First-principles data

According to RPBE//rev-vdW-DF2, surface decomposition of CH3CH2CH2CH3* to CH3CH2CH2CH2* + H* on the Al termination of Al3Ti(110) has an energy of the transition state relative to the gas-phase reactant of 2.03 eV.